Calculated properties

Formula; Space group; Case; Theory; Remark; Result
gas-phase ligand exchange between WO₂Cl₂ and Al(C₂H₅)₃ to form WO₂(C₂H₅)Cl and Al(C₂H₅)₂Cl; -; -; PBE0-D3(BJ) on a saddle from the learned potential OrbMol-v2; "not checked against measurements; DFT didn't confirm this saddle"; relative electronic energy ΔE of the singlet TS (separated reactants as zero) -58.7 kJ mol⁻¹
bare NiAl(110); -; ordered monolayer of the carboxylic acid C13H23F3O2 (R-COOH → RCOO* + ½ H2, R = 12,12,12-trifluorododecyl), 2.89 molecules per nm², 1 per cell; rev-vdW-DF2; this kind of calculation missed its lab check; adlayer thickness from the outermost atom of the uncoated surface to that of the adsorbates, disregarding hydrogen 12.3 Å
the gas-phase ion-pair formation e⁻ + Pt(NH2)(acac) → Pt(NH2)⁺ + acac⁻ + e⁻; -; acac: acetylacetonato; B2GP-PLYP-D3(BJ)//ωB97X-D3(BJ); not checked against measurements; thermochemical threshold at 0 K 9.42 eV
Ge4Se3S; P-1; P on Ge's site, an ordered alloy, on the 2i site with 1 S + 2 Se neighbours at a mean 2.53 Å; DD-RSH-CAM; this method missed its lab check; "most positive stable charge 1 e; lowest stable charge state -1 e"
Be transport along the coincidence interface of Rh(111) with SiO₂(0001) (α-quartz, O-terminated); -; 13:4 coincidence cell, rotation angle 13.9°, SiO₂ strained by -1.5% and -1.5%; r²SCAN; "this method missed its lab check; an idealized interface"; "Ea along [1̄01], with any defect formation energy included 1.48 eV; Ea along [12̄1], with any defect formation energy included 1.48 eV; activation energy in the easiest direction minus the bulk value -1.53 eV; activation energy in the easiest direction minus the bulk value, plus the segregation energy -4.83 eV"
GaAl₇N₈; Cm, No. 8; Se_N center, chemically ordered alloy, 4b position with a first shell of 3 Al and 1 Ga at a mean radius of 1.90 Å, each μ fixed at its elemental-phase value; r2SCAN with HSE06 band edges; "a lower state may be missing; not converged with the cell's size; not checked against measurements"; "defect formation energy with EF halfway between the VBM and CBM 3.65 eV; favored charge state for the Fermi level at the gap center 1 e"
rhombohedral lanthanum aluminate; -; Niᵢ center; DD-RSH-CAM; "a lower state may be missing; this method missed its lab check on levels"; "ZPL position for electron capture by a center of charge +2 3.36 eV; Franck–Condon shift for electron capture at charge +2 1.54 eV; mean phonon energy Eph for capture of an electron by the +2 charge state 81 meV; lower-bound Huang-Rhys factor for capture of an electron by the defect with charge +2 18.9; classical barrier height Eb for radiationless electron capture at defect charge +2 0.54 eV; emission peak energy for radiative electron capture in charge state +2 1.83 eV"
amorphous InGaZnO4 with 6.9 OH per nm²; -; "band of the Ga-O stretch of OH bonded to Ga (the higher in wavenumber of 2 such; one mode per cell) at the reacting site before the step O-H* + WF6 → O-WF5* + HF, 1.2 nm² cell"; r2SCAN+rVV10; "such values missed their lab check in r2SCAN+rVV10; one small patch, and a learned potential made the glass"; "harmonic wavenumber 683 1/cm; vibrational wavenumber in the harmonic approximation with hydrogen exchanged for deuterium 668 1/cm"
the first transition state in the aqueous cleavage of the Si-Ge bond of SiF3-Ge(SiH3)3 (a cluster model of SiGe) by water; -; "3 further explicit waters, in pure water, associative path; at this point: Si-O forms and H transfer"; B3LYP-D4/C-PCM; -; "length of the Si–Ge bond to the leaving group 2.388 Å; unsigned wavenumber of the imaginary mode 200 1/cm; d(Si–O) of the forming bond 2.281 Å; angle between the incoming and leaving groups at the reaction center 177 degrees"
HfZrO₄ (HZO); Pc, No. 7; nearest-neighbor Ga_Hf–Si_Hf pair, polar orthorhombic phase, Hf and Zr in alternate (001) planes, charge 0, spin 1/2, about C1 symmetry, nucleus: Ga with 4 O at 1.89 to 1.96 Å, part of the defect, 2.89 Å from the atom with the most spin; r2SCAN on HSE06 geometries; a lower, rearranged state exists; "⁶⁹Ga quadrupole coupling constant 23.0 MHz; spin-up minus spin-down electron count in the atom's Voronoi cell -0.001 electrons"
the gas-phase protolysis SiH3N(CH3)2 + PH3 → PH2SiH3 + HN(CH3)2; -; -; PBE0-D3(BJ)//ωB97X-D3(BJ); the same calculation in ωB97M-V missed its lab check on activation energies; Δ‡H at 298 K (singlet PES, referenced to separated reactants) 113.0 kJ mol⁻¹
the aqueous cleavage of the Si-Si bond of SiF3-Si(OH)3 (a cluster model of silicon) by HF2⁻; -; 3 further explicit waters, etchant at 1 mol/L, associative path; ωB97M-V/C-PCM//B3LYP-D4; this method missed its lab check; "ΔG‡ of TS4 measured from the separated reactants at 25 °C (step with 2 H transfers) 34.9 kJ mol⁻¹; G(product complex) − G(separated reactants) at 25 °C -185.5 kJ mol⁻¹"
orthorhombic antipolar HfO₂ (space group No. 61, Pbca) containing yttrium on 6.25% of its cation sites and charge-balancing oxygen vacancies on 1.56% of its O sites; -; epitaxially strained to the (111) plane of the polar phase at -1% biaxial strain, in its own lowest-energy orientation, single Hf₃₀Y₂O₆₃ SQS; HSE06 on r2SCAN+rVV10 geometries; not checked against measurements; theoretical band gap (counting any defect levels) 5.5 eV
amorphous Al₂O₃ with 7.2 OH groups/nm²; -; N atom (bonded to 2 C and Mo) of intact adsorbed Mo(NtBu)2(NMe2)2, surface coverage 0.45 nm⁻²; r2SCAN ΔSCF on r2SCAN+rVV10 geometries; "not checked against measurements; one small patch, and a learned potential made the glass; the surface is metastable, as it has a lower form; at best metastable, as a reacted form is lower; a bond of the surface opens"; "N 1s binding energy shift with respect to N bonded to 2 C and Mo in vapour-phase Mo(NtBu)2(NMe2)2 0.55 eV; initial-state part of the N 1s shift (relative to N bonded to 2 C and Mo in gaseous Mo(NtBu)2(NMe2)2) 1.39 eV; final-state (screening) part of the N 1s shift (relative to N bonded to 2 C and Mo in gaseous Mo(NtBu)2(NMe2)2) -0.84 eV"
InAlP₂; P4̄m2, No. 115; Ni_In center; r²SCAN; this charge state isn't settled; "r_min(Ni–P), charge state q = +1 2.26 Å; Ni dopant offset from the lattice site at q = +1 0.02 Å; r_min(Ni–P), charge state q = 0 2.29 Å; Ni dopant offset from the lattice site at q = 0 0.01 Å"
AgCl(100) surface; -; reaction Ag* + Cl* + Hhfac(g) → Ag(hfac)* + HCl(g) at a top Ag atom (originally bonded to 4 Cl), 1.81 nm² surface cell; rev-vdW-DF2//r2SCAN+rVV10; "not checked against measurements; includes a rearrangement of the surface; the whole slab distorted, so it may not be the real surface"; energy of reaction for ligand uptake 0.84 eV
germanium-I; -; nearest-neighbor Sb_Ge–Vac_Ge pair, at the measured lattice, charge 0, spin 1/2, about Cs symmetry, nucleus: Ge with 4 Ge at 2.45 to 2.47 Å, 2.47 Å from the atom with the most spin; DD-PBE0 on HSE06 geometries; -; spin-up minus spin-down electron count in the atom's Voronoi cell 0.036 electrons
a-In–Ga–Zn–O with cation ratio In:Ga:Zn = 5:1:6; -; "O atom (bonded to 2 In and 1 Ga; 1.58 Å from the defect) at interstitial H (charge +1; as a hydroxyl; nearest metals Zn at 2.4 Å, Zn at 2.4 Å, In at 2.6 Å, Ga at 2.7 Å and In at 2.9 Å)"; r²SCAN; "not checked against measurements; a learned potential made the glass; without the cell's charged background, about 0.2 eV higher per unit of positive charge; with the core hole its sign may differ"; "O 1s binding energy shift without final-state effects, relative to the O average in the defect-free film 0.72 eV; initial-state contribution to the O 1s binding energy shift, referenced to the same atom with no defect present 0.43 eV"
bond scission of adsorbed (CH₃)₂NNH₂ that gives CH₃N(CH₂)NH₂* and H* on nickel (111); -; -; harmonic transition-state theory on r2SCAN+rVV10//rev-vdW-DF2; the same calculation in rev-vdW-DF2 missed its lab check on barriers; "log10(kf/s⁻¹) at 200 °C 5.2; log10(kf/s⁻¹) at 300 °C 6.6; log10(kf/s⁻¹) at 400 °C 7.6; log₁₀(k_−1/s⁻¹), reverse step, per site with θ = 1 for each reacting adsorbate, T = 300 °C 4.5; log10 of the reaction probability per incident gas molecule at 300 °C 0.0"
neutral Si–Ge bond hydrolysis in SiH₂(GeH₃)–GeH₃ (SiGe cluster model) in water; -; without additional explicit water molecules, etchant 1 mol L⁻¹, direct path (no adduct); ωB97M-V/C-PCM//B3LYP-D4; "this method missed its lab check; the change with temperature is unreliable; ωB97M-V's barriers for Ge and SiGe are far above those from measured etch rates"; "log₁₀(k_TST/s⁻¹) per bond (pure H₂O, 80 °C) -12.0; log₁₀(k_TST/s⁻¹) per bond (pure H₂O, 160 °C) -8.1"
hydroxyl-terminated monoclinic HfO₂ (1̄11) (terminal OH: 2.3 nm⁻², bridging OH: 2.3 nm⁻², H₂O: 2.3 nm⁻²); -; "C atom (in C9H17N2Zr; bonded to 3 H and N; one of 4 alike) of the adsorbed product of the step O-H* + ZrCp(NMe2)3 → O-Zr(C5H5)(NMe2)2* + HNMe2, surface coverage 0.76 nm⁻²"; HSE06 ΔSCF on r2SCAN+rVV10 geometries; "not checked against measurements; the product may have lower forms"; ΔEB(C 1s) vs. gas-phase CpZr[N(CH3)2]3 (C bonded to 3 H and N) -0.75 eV
amorphous indium gallium oxide with an atomic In:Ga ratio of 2:1; -; "H atom (neighbours Ga at 1.69 Å (which has 4 O), In at 2.19 Å (5 O); nearest O at 2.38 and 2.42 Å) at interstitial H (charge -1; as H on metal; nearest metals Ga at 1.7 Å, In at 2.2 Å, In at 2.8 Å, Ga at 2.9 Å and Ga at 3.1 Å)"; r²SCAN; "such values missed their lab check, which had only other elements; a learned potential made the glass; the structure isn't a minimum in HSE06; usually not the lowest form at this charge"; "NQCC C_Q for ²H 0.060 MHz; quadrupolar asymmetry 0.15"
amorphous In-Ga-Zn oxide (In:Ga:Zn = 10:1:1); -; "O atom (bonded to 3 In; 2.89 Å from the defect) at an O vacancy (charge +2; the missing O was bonded to 2 In and 1 Zn; nearest metals Zn at 1.9 Å, In at 2.2 Å, In at 2.3 Å, In at 3.2 Å and In at 3.5 Å)"; r²SCAN; "such values missed their lab check; a learned potential made the glass"; "C_Q (e²qQ/h) of ¹⁷O 2.69 MHz; quadrupolar asymmetry 0.60"
InSb (F-43m) at a substitutional Mg doping level of 4.5×10²⁰ cm⁻³ (In-site dopant fraction x = 3.12%); -; neutral dopants in a periodic supercell, lattice constants fixed at the undoped r2SCAN+rVV10 values, without SOC; LAK on r2SCAN geometries; not checked against measurements; "EV(doped) − EV(undoped) with the host cores aligned 0.031 eV; retained spectral weight at the valence band maximum (VBM) 99 %; Mg character at the top of the valence band 0.2 %; ΔE_CBM (doped minus undoped, host cores aligned) 0.085 eV; band-unfolding weight of the CBM state 96 %; magnesium character of the conduction band edge 0.3 %"
wurtzite gallium nitride; -; nearest-neighbor S_N–Vac_N pair, charge +1, spin 1/2, about C1 symmetry, nucleus: Ga with 4 N at 1.94 to 1.95 Å, 3.16 Å from the atom with the most spin; PBEsol on HSE06 geometries; the isotropic part lacks core polarization; "isotropic hf interaction constant a of ⁶⁹Ga 61.8 MHz; anisotropic part (A∥ − a_iso)/2 of the ⁶⁹Ga hyperfine interaction 4.07 MHz"
MgO; Fm-3m; Pd on Mg's site, net spin 1 μB at charge -1 and 0 μB at charge -2; HSE; such barriers missed their lab check, and real ones can be far lower; "classical activation energy for electron capture at charge -1, from the CC diagram 0.09 eV; Marcus barrier for conduction-band electron capture by the -1 charge state 0.09 eV"
tungsten substituting for Cu at the (211) twin boundary in θ-CuAl₂; -; boundary loaded with 1.36 solute atoms per nm²; r²SCAN; "not checked against measurements; may include another fault beside the boundary"; segregation energy at the most favorable site relative to the corresponding bulk CuAl₂ site, negative if segregating -0.73 eV
amorphous gallium zinc oxide with an atomic Ga:Zn ratio of 2:1; -; "O atom (bonded to 2 Ga and 1 Zn; 3.54 Å from the defect) at interstitial H (charge +1; as a hydroxyl; nearest metals Ga at 2.4 Å, Zn at 2.5 Å, Zn at 2.6 Å, Ga at 2.7 Å and Ga at 3.0 Å)"; LAK on r2SCAN geometries; "such values missed their lab check; a learned potential made the glass; includes a lasting rearrangement of the glass"; C_Q (e²qQ/h) of ¹⁷O 5.91 MHz
amorphous In-Ga oxide (In:Ga = 1:2); -; O atom (bonded to 1 In and 2 Ga at 1.84 to 2.15 Å) (the lower in coupling of 2 such), defect-free, quenched sample 7; r2SCAN with semicore states; "such values missed their lab check; a learned potential made the glass"; C_Q (e²qQ/h) of ¹⁷O 4.92 MHz
gas-phase formation of NbF₃I₂ and HF from NbF₄I and HI by protonolysis; -; -; PBE0-D3(BJ)//ωB97X-D3(BJ); the same calculation in ωB97M-V missed its lab check on activation energies; Δ‡H at 298 K (singlet PES, referenced to separated reactants) 31.0 kJ mol⁻¹
a-In–Ga–Zn–O with cation ratio In:Ga:Zn = 2:1:2; -; "O atom (of a hydroxyl; neighbours In at 2.16 Å (which has 5 O), In at 2.22 Å (5 O), Zn at 2.33 Å (5 O); H at 0.981 Å; 0.98 Å from the defect) at two interstitial H from a split H2 (charge 0; as one H on metal and a hydroxyl; the metals nearest to either H are Zn at 1.6 Å, In at 2.7 Å, In at 2.8 Å, Zn at 2.8 Å and In at 3.1 Å)"; r²SCAN; "not checked against measurements; a learned potential made the glass; with the core hole its sign may differ"; "O 1s binding energy shift without final-state effects, relative to the O average in the defect-free film 0.79 eV; initial-state contribution to the O 1s binding energy shift, referenced to the same atom with no defect present 1.26 eV"
3C-silicon carbide; -; Hᵢ center, spin magnetic moments of 1 and 0 μB in charge states 0 and -1, respectively, metastable in charge state 0; HSE06 + one-dimensional multiphonon theory; "one charge is never the lowest (negative U); other routes probably dominate; such values missed their lab check badly, and real capture can be far faster"; "direct non-radiative multiphonon capture cross-section for holes at 300 K, defect initially in charge state -1 7.1e-21 cm²; direct non-radiative multiphonon capture cross-section for holes at 150 K, defect initially in charge state -1 1.2e-20 cm²; direct non-radiative multiphonon capture cross-section for holes at 450 K, defect initially in charge state -1 6.3e-21 cm²; direct multiphonon rate coefficient for hole capture at T = 300 K into the defect with initial charge q = -1 6.3e-14 cm³/s; apparent activation energy Eσ for hole capture at charge -1, from the cross-section near 300 K -0.01 eV"